Calculated properties

Crystal & System & Theory & N-H distance at the transition state (a bond that the reaction forms) [Å] & C-H distance at the transition state (a bond that the reaction breaks) [Å] \\
\hline
β-Si3N4(0001) (NH2: 6.0/nm², NH: 6.0/nm²) & reaction N-SiH2(NEt2)* + NH2 → N-SiH2(NEtCHMe)* + NH3 (hydrogen abstraction by a radical; following N-H* + SiH2(NEt2)2 → N-SiH2(NEt2)* + HNEt2; the grafted Si is bonded to one NH of the surface), 1.50 nm² surface cell & r2SCAN+rVV10 & 1.53 & 1.19 \\